First-principles data

Q: What does LAK on r2SCAN geometries give for an In atom (neighbours O at 2.05, 2.07, 2.16, 2.17 and 2.22 Å; nearest metal Zn at 2.91 Å; 4.12 Å from the defect) at interstitial H (charge 0; as H on metal; nearest metals Zn at 1.7 Å, In at 2.1 Å, In at 3.0 Å, In at 3.1 Å and In at 3.2 Å) in a-InZnO (In:Zn = 5:1) (remark: a learned potential made the glass; the structure isn't a minimum in HSE06; the isotropic part lacks core polarization; this form is never the stable one in HSE06)?
A: The ¹¹⁵In Fermi contact hyperfine coupling is -48.4 MHz, the principal hyperfine parameter Aii of ¹¹⁵In (smallest in magnitude) is -46.4 MHz, the principal ¹¹⁵In hyperfine coupling constant of intermediate magnitude is -49.1 MHz and the A_max(¹¹⁵In) (hyperfine principal value of largest magnitude) is -49.8 MHz.

Task: estimate the PBEsol on HSE06 geometries result for the O_i–As_Si complex in 4H-SiC [P63mc, no. 186] (4H polytype, charge 0, spin 1/2, on the quasi-cubic site of Si, about C1 symmetry, nucleus: As with 4 C at 1.89 to 1.92 Å, part of the defect, 3.66 Å from the atom with the most spin) (remark: this charge is never the stable one; probably depends on the cell's size; rough, as it's sensitive to the k-mesh; the isotropic part lacks core polarization; in a test radical the isotropic part was over 25% off the all-electron value).
Answer: ⁷⁵As isotropic hfcc 163 MHz and ⁷⁵As anisotropic HFCC (A∥ − A_iso)/2 1.94 MHz

Q: What does DD-RSH-CAM give for the point defect N_i in zinc blende BP (remark: a lower state may be missing; this method missed its lab check)?
A: The ε(+1/-1) − Ev is 1.15 eV and the Ec − ε(+1/-1) is 0.80 eV.

Q: What does r2SCAN-D4//ωB97X-D3(BJ) give for the reactant complex of the gas-phase oxidative addition NbCp(CO)3 + Si2H6 → Nb(SiH3)2Cp(CO)3 (singlet) (remark: not checked against measurements)?
A: The H_rel (298 K, separated reactants as zero) is -94.1 kJ/mol.

Task: estimate the HSE06 hybrid DFT result for interstitial H near the a-Al2O3/a-SiO2 interface (4.9 Å from interface 2 in a-Al2O3, bonded to 1 O for q = +1 and to 2 Al for q = -1) (remark: one site in one model).
Answer: total spin moment in charge state -1 0.00 μ_B, shortest bond length of the H atom, to Al, charge state -1 1.617 Å and q_IAO(H), charge state -1 -0.25 e

Q: What does r2SCAN ΔSCF on r2SCAN+rVV10 geometries give for an N atom (in C6H18HfN3; bonded to 2 C and Hf; one of 2 alike) of the adsorbed product of the step Hf(NMe2)4 → Hf(NMe2)3* + NMe2* on bare Ge(100), with buckled dimers (p(2×2)) (coverage 0.78 per nm²) (remark: its lab check passed, but had no case like this; the product may have lower forms)?
A: The binding energy Eb of the nitrogen 1s level with respect to the vacuum level of the surface without adsorbates (calibrated to one measured line) is 403.25 eV.

Q: What does RPBE + dilute-defect thermodynamics give for VSi2 [P6222, no. 180] (0.2 at.% V-rich) (remark: the same calculation in r2SCAN missed its lab check on diffusion in compounds)?
A: The in-plane (⟂ c) effective diffusion activation energy at 300 °C, Si vacancy mechanism, including formation and migration terms is 1.82 eV and the Ea,eff(Si_i, basal, 300 °C), formation + migration is 5.72 eV.

Task: estimate the r2SCAN+rVV10 result for the reaction Al-O + HCl → Al-Cl + H-O of one molecule with one Al-O bond in amorphous Al2O3 (at one 1.83 Å bond picked as typical, with the attacked Al bonded to 5 O, and the leaving O to 3 Al at angles of 98° and 107° to the bond) (remark: this method missed its lab check on reaction energies; a learned potential made the glass; other bonds change too; the search is unsure in glasses with a metal; the molecule falls apart with no barrier; the attacked bond doesn't fully break).
Answer: ΔG_rxn (25 °C, each gas at 1 bar) 4.21 eV, ΔG_rxn (400 °C, each gas at 1 bar) 4.83 eV and ΔG_rxn (900 °C, each gas at 1 bar) 5.62 eV

Q: What does PBEsol at r2SCAN's lattice give for the O_i–H_i complex in β-Si3N4 (charge state +1, C1 symmetry)?
A: The H···A distance (A = nearest acceptor faced by the defect H, here N) is 1.968 Å and the bond length r(O–H) in the defect centre is 1.000 Å.

Q: What does r2SCAN+rVV10 give for a free-standing (101) film of 8 cation layers cut from polar orthorhombic (Pca21) Hf0.5Zr0.5O2 (polar axis c, Hf and Zr in alternate planes, with 1 H2O taken up on each face per 37 Å² cell) (remark: not checked against measurements; it may have no barrier to the lower form; only metastable)?
A: The average bond length d_avg of O coordinated to 3 metal atoms at the surface with negative polarization charge is 2.10 Å, the mean Bader charge on O atoms coordinated to 3 cations on the negatively poled surface is -1.31 e, the average cation–OH bond length for 1-fold coordinated OH on the negative polar surface is 1.95 Å and the average net Bader charge of 1-fold cation-coordinated OH at the negative polar surface is -0.63 e.

Q: What does optB88-vdW//rev-vdW-DF2 give for TiCpCl adsorbed on Si-terminated C54-TiSi2(111) precovered with 8.8 Si per nm² (A = 1.36 nm²) (remark: the same calculation in rev-vdW-DF2 missed its lab check on clean surfaces)?
A: The energy of formation from Ti(s), CH4(g), HCl(g) and H2(g) is 2.02 eV and the shift in adsorption energy vs. the clean surface (positive if weaker) is -0.11 eV.

Task: estimate the transition-state theory on optB88-vdW//r2SCAN+rVV10 result for the reaction AlMe3 → C3H8Al* + H* (by C-H scission; AlMe3 = trimethylaluminium) at a full inhibitor layer of butanethiol (bound by BuSH → C4H9S* + ½ H2; 6.1 per nm²), less one molecule per cell, on bare (111) face of copper (1.48 nm² slab cell, gas phase at 10 Pa) (remark: not checked against measurements; an unconfirmed saddle; assumes that the H is carried off; with estimated vibrations).
Answer: base-10 logarithm of the per-site net rate in s⁻¹ at 150 °C, assuming no competing reactions -8.4, base-10 logarithm of the per-site net rate in s⁻¹ at 250 °C, assuming no competing reactions -6.8 and base-10 logarithm of the per-site net rate in s⁻¹ at 350 °C, assuming no competing reactions -5.8

Task: estimate the scalar-relativistic r2SCAN result for an isolated Kr⁰–Tc⁰ atom pair (lowest state identified, negative values mean the technetium end is negative).
Answer: μ(R = 0.7 Å) -1.82 D, μ(R = 0.8 Å) -1.64 D, μ(R = 0.9 Å) -0.55 D, μ(R = 1 Å) -1.35 D, μ(R = 1.1 Å) -0.59 D and μ(R = 1.2 Å) -0.42 D

Task: estimate the r2SCAN with semicore states result for an O atom (bonded to 2 Ga and 1 Zn at 1.82 to 2.00 Å) in amorphous InGaZnO4 of low density (4.75 g/cm³) (defect-free, quenched sample 8) (remark: such values missed their lab check; a learned potential made the glass).
Answer: C_Q (e²qQ/h) of ¹⁷O 4.98 MHz

Task: estimate the RPBE//r2SCAN+rVV10 result for the etch step (*Si)2(*SiBr)SiBr + Br2(g) → (*Si)(*SiBr)SiBr2 + *SiBr (Br2 breaking the Si-Si back bond) on dimer-reconstructed Si(100)-(2×1) surface with each dimer atom capped by one Br (cell area 1.18 nm²) (remark: not checked against measurements).
Answer: E_ads before reaction (negative = bound) 0.14 eV and energy of reaction, separated reactants to product 1.65 eV

Task: estimate the transition-state theory on r2SCAN+rVV10 result for trimethylgallium adsorbed on a full inhibitor layer of butanethiol (bound by BuSH → C4H9S* + ½ H2; 5.9 per nm²) on bare (110) face of molybdenum (supercell area of 1.54 nm²) (remark: not checked against measurements; with estimated vibrations).
Answer: base-10 logarithm of the rate constant for desorption of the intact molecule in s⁻¹ at 150 °C 12.6

Task: estimate the PBE0-D3(BJ)//ωB97X-D3(BJ) result for gaseous WS3 (name: tungsten trisulfide) (remark: not checked against measurements).
Answer: vertical ionisation energy (VIE) 8.83 eV, adiabatic ionization energy (AIE) 8.68 eV, vertical electron affinity (VEA) 3.31 eV and electron affinity (adiabatic) 3.67 eV

Q: What does LAK on r2SCAN geometries give for a Ga atom (neighbours O at 1.83, 1.88, 1.93, 1.95 and 2.14 Å; nearest metal Ga at 2.91 Å; 3.73 Å from the defect) at interstitial H (charge 0; as a hydroxyl; nearest metals Ga at 2.2 Å, Ga at 2.6 Å, Ga at 2.7 Å, Ga at 2.7 Å and Ga at 2.7 Å) in amorphous form of Ga2O3 (remark: a learned potential made the glass; this form is never the stable one in HSE06)?
A: The integrated s spin density within the atom's PAW sphere is -0.001 electrons, the p component of the local spin magnetization in the PAW sphere is -0.002 electrons and the d component of the site-projected spin magnetisation (PAW sphere) is -0.001 electrons.

Task: estimate the r2SCAN meta-GGA result for an O atom (bonded to 4 In; 3.78 Å from the defect) at interstitial H (charge -1; as a hydroxyl; nearest metals Ga at 2.3 Å, In at 2.5 Å, In at 2.8 Å, In at 3.1 Å and In at 3.4 Å) in a-InGaO (In:Ga = 1:1) (remark: not checked against measurements; a learned potential made the glass; metals trap two of the electrons, and in HSE06 such forms are almost never as stable as charge +1; includes a lasting rearrangement of the glass; without the cell's charged background, about 0.2 eV higher per unit of positive charge; with the core hole its sign may differ).
Answer: ΔEB(O 1s, initial state) with respect to the pristine-film O average 0.04 eV and change in the atom's initial-state O 1s binding energy on introducing the defect 0.11 eV

Q: What does PBEsol on rescaled r2SCAN geometries give for one H atom captured by the N monovacancy in VN [P-6m2, no. 187] (remark: not checked against measurements)?
A: The base-10 logarithm of the number of vacancies per host atom needed to bind half of the hydrogen atoms at 100 °C is -14.8, the base-10 logarithm of the number of vacancies per host atom needed to bind half of the hydrogen atoms at 400 °C is -8.4 and the base-10 logarithm of the number of vacancies per host atom needed to bind half of the hydrogen atoms at 800 °C is -5.5.

Task: estimate the LAK + Boltzmann transport with a constant relaxation time result for Ru3Sn7 [Im-3m, no. 229] (structure optimized with r2SCAN) (remark: the same calculation in r2SCAN missed its lab check on Hall coefficients for a constant mean free path).
Answer: normal Hall coefficient at 295 K (low field, negative for n-type conduction) 7.22 ×10⁻¹⁰ m³/C

Task: estimate the rev-vdW-DF2 result for the band of the O-H stretch of hydrogen-bonded OH bonded to Hf and Si (one mode per cell) at the reacting site before the step O-HfCl3* + NH3 → O-HfCl2(NH2)* + HCl (earlier: HfCl4 binds at O-H and loses Cl as HCl) on (101) surface of α-cristobalite SiO2 with 4.9 Q³ silanols/nm² (simulation cell of 1.6 nm²) (remark: such values missed their lab check in r2SCAN+rVV10).
Answer: harmonic frequency ω 3392 cm⁻¹

Q: What does CCSD(T)//ωB97X-D3(BJ) give for TiO(g) + e⁻ → Ti(g) + O⁻(g) (remark: not checked against measurements; some of this molecule's thresholds have a large triples correction; a ground state's spin is unsure)?
A: The reaction threshold energy from thermochemistry at 0 K is 5.43 eV.

Q: What does a collision-limit estimate on r2SCAN-D4//PBE0-D3(BJ) with Lindemann falloff give for the gas-phase reaction Ir(acac)(CO)2 → Ir(acac)(CO) + CO (acac: acetylacetonate) (remark: not checked against measurements)?
A: The log k upper limit (base 10, k in s⁻¹) at 300 °C and 100 Pa N2 is -9.9.

Task: estimate the TASK result for an O vacancy near the interface of amorphous SiO2 on monolayer MoS2 (a-SiO2 side, 2.7 Å from interface 1, site with 2 Si nearest neighbors) (remark: one site in one model; one charge is only metastable; not converged with the cell's size; the same calculation in HSE06 missed its lab check).
Answer: (+2/+1) charge transition level above the VBM of monolayer MoS2 -0.32 eV and (+2/0) charge transition level above the VBM of monolayer MoS2 -0.39 eV

Task: estimate the transition-state theory on r2SCAN+rVV10 result for the reaction O-H* + MoCp2H2 → O-MoH(C5H5)2* + H2 (MoCp2H2 = bis(cyclopentadienyl)dihydridomolybdenum) on amorphous TiO2 with 4.1 OH/nm² (1.46 nm² slab cell, gas phase at 10 Pa) (remark: this method missed its lab check on sticking probabilities; one patch of a glass that a learned potential made).
Answer: kB T² d ln k/dT for the reaction from the adsorbed state at 250 °C 1.37 eV, log10 of the pre-exponential factor for the reaction from the adsorbed state in s⁻¹ at 250 °C 13.7, common logarithm of the forward reaction rate coefficient (per second, from the adsorbed state) at 250 °C 0.5, log10(k_−1/s⁻¹) for the reverse step at 250 °C 5.8 and log10 of the reaction probability at 250 °C -5.1

Q: What does r2SCAN + T-matrix and Boltzmann transport give for the point defect La_Al in wurtzite AlN [P63mc, no. 186] (neutral defects, 1 × 10²⁰ cm⁻³, directionally averaged) (remark: this method missed its lab check)?
A: The κph at T = 200 K is 134 W/(m K), the κph at T = 400 K is 89.5 W/(m K) and the κph at T = 600 K is 67.5 W/(m K).

Task: estimate the r2SCAN-D4//ωB97X-D3(BJ) result for the gas-phase reaction Al(CH3)3 + Si(OCH3)(OSiH3)3 → Al(OSi(OSiH3)3)(CH3)2 + C2H6 (second reactant: a molecular model of a methoxy group; surface modeled: silica) (remark: not checked against measurements).
Answer: ΔH‡(298 K) relative to separated reactants on the singlet surface 135.6 kJ/mol

Task: estimate the PBEsol on rescaled r2SCAN geometries result for a free-standing (110) nanofilm (thickness 1.17 nm) of Nb [Im-3m, no. 229] (5 monolayers, 300 K, transport along [001]) (remark: not checked against measurements).
Answer: width-normalised Sharvin conductance GSh/W 24.9 G₀/nm, ballistic conductance per unit cross-sectional area 1.66 ×10¹⁵ S/m², specific ballistic conductance (G/A) divided by its bulk value 0.843 and bulk-normalized conductivity (CRTA, same τ as bulk) 0.788

Task: estimate the DFT-LDA result for Ruddlesden-Popper Sr3Zr2O7 ((001) film at +2% biaxial strain, space group Cmc21, the ideal Ruddlesden-Popper cell's axes a ≤ b, single domain at 0 K and fixed strain) (remark: not checked against measurements).
Answer: out-of-plane differential permittivity averaged over fields from −1 to +1 MV/cm 16.9, induced polarization along the film normal at E = 1 MV/cm 1.41 μC cm⁻² and stored energy density at an out-of-plane field of 1 MV/cm 0.71 J/cm³

Task: estimate the RPBE//rev-vdW-DF2 result for the dissociation of adsorbed COH into adsorbed CO and H on the Al/Ni-terminated NiAl(110) surface (remark: not checked against measurements).
Answer: ΔE_rxn (species adsorbed separately) -1.15 eV

Q: What does DFT (PBEsol) give for GaN [P63mc, no. 186] (wurtzite-type, stretched along [10-10] with transverse and shear stresses relaxed to zero)?
A: The true tensile stress σ at ε = 1% is 2.88 GPa, the true tensile stress σ at ε = 2.5% is 7.17 GPa, the true tensile stress σ at ε = 5% is 14.1 GPa, the true tensile stress σ at ε = 7.5% is 20.6 GPa, the true tensile stress σ at ε = 10% is 26.5 GPa and the true tensile stress σ at ε = 12.5% is 31.6 GPa.